Simulation summary

Calculations on O on a lattice site in c-Si with DD-RSH-CAM yield a distance between O and its nearest neighbor Si in the 0 charge state of 1.68 Å, a distance of the O atom from the lattice site, charge 0 of 0.85 Å, a distance between O and its nearest neighbor Si in the -1 charge state of 1.67 Å and a distance of the O atom from the lattice site, charge -1 of 1.19 Å.
Calculations on interstitial O in ordered Ge0.25Si0.75 (P-4m2) (ordered alloy) with hybrid DFT (HSE06) yield a distance between O and its nearest neighbor Si in the 0 charge state of 1.62 Å.